Calculated properties

## acac* + H₂O* → Hacac* + OH* on Mo(321), Hacac: acetylacetone (enol), acac: acetylacetonate
rev-vdW-DF2 results
length of the breaking O-H bond in the transition state: 1.22 Å
O-H bond length in the transition state (forming bond): 1.27 Å
imaginary frequency of the transition state (magnitude, rigid slab): 1041 1/cm
net QTAIM charge on the adsorbate in the transition state: -1.79 e
ZPVE correction to the forward barrier height: -0.08 eV

## a free-standing (001) film of 6 cation layers cut from polar orthorhombic (Pca21) HfO2, polar axis c, with 1 × (O replaced by 2 Cl) on each face per 26 Å² cell, faces named by its polarization as cut
r2SCAN+rVV10 results
remark: not checked against measurements; the film left that phase as it relaxed, and what it became depends on the search
mean bond length of Cl bound to 1 cation (at the polarization's negative face): 2.38 Å
mean Bader charge of Cl bound to 1 cation (at the polarization's negative face): -0.62 e
average bond length d_avg of Cl coordinated to 2 metal atoms at the surface with negative polarization charge: 2.52 Å
mean Bader charge on Cl atoms coordinated to 2 cations on the negatively poled surface: -0.64 e
average bond length d_avg of O coordinated to 2 metal atoms at the surface with negative polarization charge: 1.92 Å
mean Bader charge on O atoms coordinated to 2 cations on the negatively poled surface: -1.19 e

## an isolated pair of neutral N and Co atoms, lowest electronic state found, classical scattering by the repulsive part of the potential, by centre-of-mass energy
scalar-relativistic LDA results
remark: not checked against measurements
diffusion cross section at 100 eV: 1.80 Å²
diffusion cross section at 300 eV: 1.09 Å²
diffusion cross section at 1000 eV: 0.547 Å²
diffusion cross section at 3000 eV: 0.231 Å²

## a-Ta₂O₅ (4.7 OH/nm²), MoF6 adsorbed, simulation cell cross-section 1.27 nm²
ωB97M-V//r2SCAN+rVV10 results
remark: not checked against measurements; includes a surface proton's move; one patch of a glass that a learned potential made; the slab has a lower form
non-dissociative adsorption energy (negative if bound): -1.52 eV

## bulk antipolar orthorhombic (Pbca) ZrO2
PBEsol on r2SCAN+rVV10 geometries results
remark: not checked against measurements
energy above the bulk monoclinic (P21/c) polymorph: 41.0 meV per cation

## hexagonal GaN, Ni at an interstitial site, charge +1, spin 1/2, about Cs symmetry, nucleus: N with 1 Ni at 1.92 Å and 4 Ga at 1.93 to 2.10 Å, 1.92 Å from the atom with the most spin
HSE06 results
¹⁴N isotropic hyperfine coupling constant: 3.39 MHz
¹⁴N dipolar HFCC A_dip (A∥ = A_iso + 2A_dip): 3.30 MHz
¹⁴N quadrupole coupling constant e²qQ/h: -0.54 MHz
quadrupolar asymmetry parameter ηQ: 0.37
net spin within the atom's Voronoi cell: 0.064 electrons
net s-electron spin within the atom's projector augmented-wave sphere: 0.002 electrons

## clean GaAs(110), C atom (in C2H6N; bonded to 3 H and N; one of 2 alike) of the adsorbed product of the step SiMe3(NMe2) → SiMe3* + NMe2*, adsorbate coverage of 0.74 per nm²
HSE06 ΔSCF on r2SCAN+rVV10 geometries results
remark: not checked against measurements; the product may have lower forms
ΔBE(C 1s) vs. C bonded to 3 H and 1 N in Me3SiNMe2(g): -1.48 eV

## amorphous InGaZnO₄ (a-InGaZnO₄), In atom (neighbours O at 2.12, 2.15, 2.17, 2.17 and 2.31 Å; nearest metal Zn at 3.09 Å; 4.99 Å from the defect) at an O vacancy (charge +1; the missing O was bonded to 2 In and 1 Ga; nearest metals Ga at 1.9 Å, In at 2.1 Å, In at 3.0 Å, Ga at 3.7 Å and Ga at 3.7 Å)
HSE06 on r2SCAN geometries results
remark: a learned potential made the glass; it may ionize in a larger cell; this form is never the stable one in HSE06
s-channel spin population in the atom's projector augmented-wave sphere: 0.007 electrons
spin-up minus spin-down p occupancy of the atom's PAW sphere: 0.002 electrons
nd↑ − nd↓ in the atom's PAW sphere: 0.001 electrons

## planar-constrained hexagonal h-GaN with 16.7% of the cations replaced by Gd, pinned to the wurtzite polymorph's (0001) surface mesh, biaxial in-plane strain of +1%, cation disorder from a single Ga₄₀Gd₈N₄₈ SQS
r2SCAN results
remark: not checked against measurements
energy relative to the wurtzite film: 412.7 meV per formula unit

## amorphous oxide with a metal composition of In:Ga:Zn = 1:1:4, Zn atom (neighbours O at 1.97, 2.01, 2.03 and 2.12 Å; nearest metal Zn at 2.90 Å; 2.29 Å from the defect) at an O vacancy (charge +1; the missing O was bonded to 2 In and 2 Zn; nearest metals In at 1.7 Å, Zn at 2.0 Å, Zn at 2.3 Å, Ga at 3.0 Å and In at 3.1 Å)
r2SCAN results
remark: a learned potential made the glass; this form is never the stable one in HSE06
s-channel spin population in the atom's projector augmented-wave sphere: 0.009 electrons
spin-up minus spin-down p occupancy of the atom's PAW sphere: 0.008 electrons
nd↑ − nd↓ in the atom's PAW sphere: 0.008 electrons

## α-cristobalite SiO2(101) with 2.4 OSiMe3 and 2.4 OH per nm², C atom (in C5H10O2; bonded to 4 C) of reacted tBuCOOH (turned into C6H13O2 (with CH3 from the slab, on Si)), coverage 0.61 per nm²
PBEsol ΔSCF on r2SCAN+rVV10 geometries results
remark: its lab check passed, but had no case like this; one of several forms of this termination; other products may be lower
C 1s binding energy (referenced to the vacuum level of the adsorbate-free surface, calibrated to one measured line): 290.29 eV

## Hf(NEt2)4 adsorbed on β-Si3N4(0001) with 6.0 F and 6.0 NH per nm², adsorbed as the whole molecule, 0.67 per square nanometre
ωB97M-V//r2SCAN+rVV10 results
remark: not checked against measurements
adsorption energy (negative if bound): -0.96 eV